First-principles data

formula & symmetry & case & theory & result \\
\hline
C22H24CuN4O4(111) surface & P-1, No. 2 & H termination above a half layer of H, a half layer of H and NH & r²SCAN+rVV10 & local moment on the copper atoms nearest the surface 0.65 μ_B \\
GaAl2N3 & Cc & N on Ga's site & r²SCAN with HSE06 band edges & (1-/2-) charge transition level above the VBM 4.10 eV; (1-/2-) charge transition level below the CBM 0.47 eV \\
Ni3Ge0.25Ga0.75 & Pm-3m, No. 221 & random-alloy phase & DFT (r2SCAN) & ⟨dNN(Ni–Ge)⟩ 2.50 Å; ⟨dNN(Ni–Ga)⟩ 2.50 Å \\
LaRhSn2 & Cmcm & (001) surface, ending in Sn over LaRh2 & DFT (r2SCAN) & work function Φ 4.01 eV \\
Sr7Zr(BO3)6 & R-3, No. 148 & nitrogen-on-oxygen substitution (N_{O}), site 18f at 0.04 0.16 0.38 & r²SCAN with HSE06 band edges & 0–0 transition energy for electron capture starting from charge state 0 3.61 eV; Franck–Condon relaxation energy on electron trapping by the 0 charge state 1.27 eV; ⟨ħω⟩ (e⁻ capture, initial q = 0) 77 meV; HR factor S, lower limit (e⁻ capture, charge state 0) 16.6; classical barrier for electron capture by multiphonon emission at a center of charge 0 1.07 eV; emission peak energy for radiative electron capture in charge state 0 2.33 eV \\
Ca2FeO3Cl & P4/nmm & (101) surface, ending in O over Fe, from the bulk band edges & hybrid DFT (HSE06) & conduction band minimum below the vacuum level 2.20 eV \\
CuMgInTe3 & Cm, No. 8 & tin-on-indium substitution (Sn_{In}) & hybrid DFT (HSE06) & (1+/0) charge transition level above the VBM 0.87 eV; (1+/0) charge transition level below the CBM 0.55 eV; (0/1-) charge transition level above the VBM 1.14 eV; (0/1-) charge transition level below the CBM 0.28 eV \\
ZnBr2 (zinc bromide) & I4_1/acd, No. 142 & neutral zinc-site vacancy (V_{Zn}), Zn-rich & r²SCAN+rVV10 & defect formation enthalpy ΔHf 4.77 eV \\